DFT results

CuMg2GaS4 (space group Pmn21) | r2SCAN+rVV10 | heat of formation: -1.16 eV/atom
(01-12) Li3Al2 surface (space group No. 166) | r²SCAN | electron work function: 3.08 eV
Ba2Sr(PO4)2 (space group No. 166) | r²SCAN | atomic volume: 14.2 Å3/atom
Hg24Cd7MoSe32 (space group No. 8) | r2SCAN+rVV10 | density: 7.39 g/cm^3 | decomposition energy (negative if stable): 70 meV/atom | cohesive energy per atom: 2.18 eV/atom | electronic density of states at the Fermi level N(E_F): 0.05 per eV per atom
Sr2Ru3O10 (space group No. 2) | HSE06 | computed bandgap: 1.50 eV
perovskite LaWN3 | HSE06 (on a learned potential's structures, which DFT didn't relax again where its forces were small, with any size correction from that potential's own relaxations, and in HSE06's lattice) | copper interstitial migration energy along the most favorable pathway (HSE06): 1.147 eV
Nb2CH2 (space group No. 164) | GGA-PBEsol | density: 7.30 g/cm^3 | decomposition energy (negative if stable): -29 meV/atom | electronic density of states at the Fermi level N(E_F): 0.36 per eV per atom
(10-10) ordered Mg0.8Cd0.2Te surface (space group No. 156) | r²SCAN | specific surface energy: 0.33 J/m²
Ag2CdSnTe4 (space group No. 82) | r2SCAN+rVV10 | atomic volume: 33.3 Å3/atom
SnSe2 (space group I-42d) | r2SCAN+rVV10 | net magnetic moment μ: 0.00 μB per atom
(0001) AlGePo surface (space group No. 166) | band alignment in G0W0 (on r2SCAN's bands) | IP (G0W0, most stable surface): 4.80 eV | E_vac − E_CBM (G_0W_0): 4.03 eV
Ta5Al3C (space group No. 193) | LDA | density: 12.36 g/cm^3 | decomposition energy (negative if stable): 40 meV/atom | electronic density of states at the Fermi level N(E_F): 0.31 per eV per atom